Calculated properties

Q: What does r²SCAN give for ZrCuAuIn (space group F-43m)?
A: The reflectivity (450 nm) is 48 %, the reflectivity (550 nm) is 48 %, the reflectivity (633 nm) is 45 % and the reflectivity (650 nm) is 47 %.

Task: estimate the r²SCAN+rVV10 result for PdSnSe4 (space group P2/m).
Answer: reflectivity (450 nm) 46 %, reflectivity (550 nm) 52 %, reflectivity (633 nm) 54 % and reflectivity (650 nm) 54 %

Task: estimate the r²SCAN result for LuScO2 (space group R-3m).
Answer: reflectivity (450 nm) 42 %, reflectivity (550 nm) 52 %, reflectivity (633 nm) 46 % and reflectivity (650 nm) 45 %

Q: What does r²SCAN+rVV10 give for Y4Bi2TeSe (space group P2/m)?
A: The reflectivity (450 nm) is 36 %, the reflectivity (550 nm) is 31 %, the reflectivity (633 nm) is 30 % and the reflectivity (650 nm) is 29 %.

Q: What does r²SCAN give for La2RhGa8 (space group P4/mmm)?
A: The reflectivity (450 nm) is 64 %, the reflectivity (550 nm) is 66 %, the reflectivity (633 nm) is 65 % and the reflectivity (650 nm) is 65 %.

Task: estimate the r²SCAN result for SrPt4Ge12 (space group Im-3).
Answer: reflectivity (450 nm) 50 %, reflectivity (550 nm) 44 %, reflectivity (633 nm) 46 % and reflectivity (650 nm) 49 %

Q: What does r²SCAN give for TaNi4Ga3 (space group R-3m)?
A: The reflectivity (450 nm) is 48 %, the reflectivity (550 nm) is 47 %, the reflectivity (633 nm) is 48 % and the reflectivity (650 nm) is 49 %.

Task: estimate the r²SCAN+rVV10 result for Ag3Te2 (space group P-421m).
Answer: reflectivity (450 nm) 27 %, reflectivity (550 nm) 22 %, reflectivity (633 nm) 18 % and reflectivity (650 nm) 19 %